Ti3TaCd2C2 in P3m1
functional: DFT-PBEsol
enthalpy of formation: -0.57 eV/atom

UNi₅Al₂ in I4/mmm
functional: DFT-r2SCAN
remark: doubtful
enthalpy of formation: -0.41 eV/atom